a-In–Ga–Zn–O with cation ratio In:Ga:Zn = 2:3:1, O vacancy with one H 3.0 Å away (charge 0; as H on metal; the missing O was bonded to 2 In, 1 Ga and 1 Zn; the metals nearest to the vacant site are In at 1.9 Å, In at 2.0 Å, In at 2.6 Å, In at 2.9 Å and In at 3.4 Å) / LAK on r2SCAN geometries (remark: not checked against measurements; a learned potential made the glass; the structure isn't a minimum in HSE06; this form is never the stable one in HSE06) / standard deviation of the whole ESR pattern from In, Ga and H hyperfine splittings: 213.0 mT / standard deviation of the whole ESR pattern from In, Ga and H hyperfine splittings (without the nucleus that adds most): 91.7 mT / participation ratio of the spin (as a share of a cell of about 170 atoms): 0.052